Calculated properties

Within rVV10, a Cd-on-Sn substitution in SnNi2As in Pmmn (1 in 8) is found to have a N(E) within ~0.4 eV of EF of 0.533 states/eV per atom.
Within WC, the H2InPO5 (100) surface in P-1 (10.4 Å film) (remark: doubtful: it includes the strain energy of another functional's geometry) is found to have a surface formation energy of 0.94 J/m^2.
Within SCAN+rVV10, a nanosheet of Pt2HfS3Se3 in Cm (2 layers) (remark: doubtful) is found to have an electron affinity χ of 4.99 eV.
Within DD-r2SCANH, CsTlCl2 in R3m is found to have a calculated largest eigenvalue gap in the neighborhood of the Fermi level of 5.826 eV and a calculated HOMO-LUMO gap of 5.826 eV.
BiSnGa in I4mm was studied in PET-OMat-S (machine-learned potential), where its formation enthalpy equals 0.09 eV per atom.
the CoMoNbTi (100) surface in Imm2 (11.1 Å film) was studied in DFT (LDA), where its calculated electronic band gap equals 0.00 eV.
Within hybrid DFT (HSE06), a neutral Pd vacancy (next to 8 Pd, 2 Pt and 2 V) in VPt2Pd6 in Fmmm (27-atom cell) is found to have a N(E) within ~0.4 eV of EF of 0.673 states/eV per atom.
Within hybrid DFT (HSE06), MnTiO4 in P2/c (remark: not the ground state) is found to have an a of 4.406 Å, a unit-cell edge length b of 5.368 Å, a c-axis length of 4.853 Å, a density of 4.828 g/cm^3, an average nearest-neighbor distance of 1.890 Å and a β (conventional cell) of 91.44 degrees.
tristrontium silicate in P4/ncc was studied in r2SCAN+D4, where its formation enthalpy equals -3.26 eV per atom.
Within PET-OMAD-S (machine-learned potential), the (11-20) surface of Zr2Mo2C3 in R3m (4.7 Å film) is found to have a surface formation energy of 2.71 J/m^2.
the CdAg2SiS3Se (010) surface in Cm (15.7 Å film) was studied in hybrid DFT (HSE06), where its electron affinity χ equals 4.26 eV.
Within DFT (r2SCAN), CuPdSrAsSb in P4/nmm is found to have a volume of 21.1 Å^3/atom.